DFT results

Crystal	System	Theory	Remark	Preferred charge state for a Fermi level at the Si valence-band edge [e]	Stable charge state with the Fermi level at the conduction band minimum of Si [e]
Si monovacancy near the interface between Si₃N₄ and Si(111)	d = 4.6 Å into Si from interface 1, 4 bonded Si neighbours	HISS	one site in one model; shallow levels aren't counted; a nearby site is lower; a lower state of another sort isn't counted	1	-1
Si vacancy with 2 added H atoms near the Si₄O₅N₂/Si(001) interface	3.4 angstroms inside the silicon from interface 1	TASK	one site in one model; shallow levels aren't counted	0.00	-1
interstitial H near the interface of Hf₀.₅Zr₀.₅O₂/SiO₂ on Si(001)	0.7 Å into the amorphous SiO2 from interface 2, the first interface of SiO2 with Hf0.5Zr0.5O2, bonded to 1 O at charge +1, bonded to 1 Hf + 1 Zr at charge -1	r2SCAN	one site in one model; shallow levels aren't counted; its depth differs with its charge	1	-1
H_i in the interfacial region of Al₂O₃ on Si(001)	6.3 Å into the amorphous Al2O3 from interface 1, the upper (001) face of Si against Al2O3, bonded to 1 O at charge +1, bonded to 2 Al at charge -1	TASK	one site in one model; shallow levels aren't counted; includes a wider rearrangement of the stack; its depth differs with its charge	1	-1
B substituting for Si, plus added H, near the SiO₂/Si(001) interface in structural model 2	2.8 angstroms inside the silicon from interface 1	TASK	one site in one model; shallow levels aren't counted	0.00	-1
Si vacancy with 4 added H atoms near the HfO₂/Si(001) interface	3.1 Å deep in Si, interface 1, top HfO₂/Si(001) interface	r2SCAN	one site in one model; shallow levels aren't counted; its depth differs with its charge	2	0.00
H at an O vacancy near the interface of Al-doped HfO₂/SiO₂ on Si(001)	0.5 Å into the amorphous SiO2 from interface 2, the first interface of SiO2 with HfO2	TASK	one site in one model; shallow levels aren't counted; the passivant doesn't stay bonded at the defect; includes a wider rearrangement of the stack	1	-1
V_O near the interfaces of a ZrO₂/SiO₂ bilayer on Si(001)	0.1 Å on the a-SiO₂ side of interface 3, the second one between SiO₂ and ZrO₂, site bonded to 3 Zr atoms	HSE06	one site in one model; shallow levels aren't counted	1	0.00
H_i in the interfacial region of Si₂N₂O on Si(001)	within amorphous Si₂N₂O, 0.1 Å off interface 2, attached to 1 N in charge state q = +1, to 1 Si in charge state q = -1	HISS	one site in one model; shallow levels aren't counted; its depth differs with its charge	1	-1